Mg15Si in P-6m2, no. 187, neutral interstitial Si (Si_i), 48-atom cell, Si-rich
functional: TM
remark: doubtful: it includes the strain energy of another functional's geometry
E_f: 0.41 eV

Ti2MnFe in Fm-3m, neutral Mn-on-Ti antisite, 32-atom cell, from the pure elements
functional: GGA-PBEsol
E_f: 0.75 eV

SrIr2Si2 in I4/mmm, no. 139, neutral N in an interstitial position (N_i), 25-atom cell, from the pure elements
functional: PET-OMat-S (machine-learned potential)
E_f: -1.81 eV

Y4As3Te in P63/mmc, no. 194, neutral As vacancy defect (VAs) (site 2 of 2), 48-atom cell, from the pure elements
functional: r²SCAN+SOC
E_f: 4.47 eV